We ran r2SCAN+rVV10 on Si6C5Sn (space group P3m1) (at 1.5 GPa) and found that its volume change is -1.823 %.